Simulation summary

According to rVV10, triclinic C5H5N3S (P-1) (remark: doubtful) has a hole mass (harmonic mean over directions) of 3.765 m_e. According to DFT (PBEsol), tetragonal Sr3Ge2O7 (I4/mmm) has a hole mass (harmonic mean over directions) of 1.355 m_e. At the rVV10 level, C18H10Te2 (P21/c) shows a hole mass (harmonic mean over directions) of 2.519 m_e, a shear modulus (Hill average) of 5.06 GPa, a Young's modulus (Hill average) of 13.48 GPa and a Poisson's ratio (Hill average) of 0.331. At the DFT (PBEsol) level, tetragonal AgAlSiS4 (I-4) shows a hole mass (harmonic mean over directions) of 1.329 m_e.